Computed values

alpha-SeO<sub>2</sub>, +2.25% shear strain between [110] and [001] by DFT (LDA) => theoretical energy gap 3.43 eV
ordered Co<sub>2</sub>Si<sub>0.5</sub>Ge<sub>0.5</sub> [Pmc2<sub>1</sub>] by DFT-PBEsol => bulk modulus B 233 GPa
Zr<sub>2</sub>Ni<sub>4</sub>ZnAl [P-3m1] by M06-SX => atomic volume 14.4 A^3/atom
CsCuIrCl<sub>6</sub> [P312] by hybrid DFT (HSE06) => largest atomic spin magnetic moment 0.553 μ_B
MgSc<sub>2</sub>Sn<sub>2</sub> [P4/mbm] by DFT-PBEsol => atomic volume 22.7 A^3/atom
PbTe<sub>2</sub> [Pa-3] by SG4 => bulk modulus B 33 GPa
CsUF<sub>6</sub> [R-3] by HISS => magnetization M 0.12 μB/atom
SrHOCl [P3m1] by RPA@r2SCAN => E − E(C2/m) 26.39 meV per atom